DFT results

clean monoclinic ZrO2(-111) surface, surface Zr atom (bonded to 6 O and 2 H, and to B of the adsorbate; 1.3 Å below the adsorbate-free surface's top heavy atom) beside reacted B2H6 (rearranged), coverage 0.75 per nm²; HSE06 ΔSCF on r2SCAN+rVV10 geometries (remark: its lab check passed, but had no case like this; other products may be lower; less sure for a transition metal in a compound); core-level Zr 3d5/2 binding-energy shift (relative to the substrate's own line): 0.07 eV
gaseous tetraethoxozirconium (Zr(OEt)4), Zr atom (bonded to 4 O), isolated molecule; r2SCAN ΔSCF on r2SCAN+rVV10 geometries (remark: its lab check passed, but lacked some of these elements; less sure for a transition metal in a compound); core-level Zr 3d5/2 binding-energy shift (relative to Zr bonded to 4 Cl in gaseous ZrCl4): -2.63 eV; initial-state part of the Zr 3d5/2 shift (relative to Zr bonded to 4 Cl in gaseous ZrCl4): -2.82 eV; final-state (screening) part of the Zr 3d5/2 shift (relative to Zr bonded to 4 Cl in gaseous ZrCl4): 0.19 eV
surface of dried amorphous SiO2, with exposed Si atoms under strain and 1.4 free OH per square nanometre, Zr atom (in Cl3Zr; bonded to 3 Cl, and to O of the surface) of reacted ZrCl4 (split into Cl3Zr (on O) and Cl (on Si)), coverage 0.69 per nm²; PBEsol ΔSCF on r2SCAN+rVV10 geometries (remark: not checked against measurements; one small patch, and a learned potential made the glass; the surface is metastable, as it has a lower form; other products may be lower; less sure for a transition metal in a compound); core-level Zr 3d5/2 binding-energy shift (relative to Zr bonded to 4 Cl in gaseous ZrCl4): -0.86 eV
bare TiN(100) surface, Zr atom (bonded to 3 N and 5 C, and to N of the surface) of intact adsorbed ZrCp(NMe2)3, coverage 0.86 per nm²; RPBE ΔSCF on r2SCAN+rVV10 geometries (remark: not checked against measurements; less sure for a transition metal in a compound); core-level Zr 3d5/2 binding-energy shift (relative to Zr bonded to 3 N and 5 C in gaseous ZrCp(NMe2)3, after adding the adsorbate-free surface's work function): -1.91 eV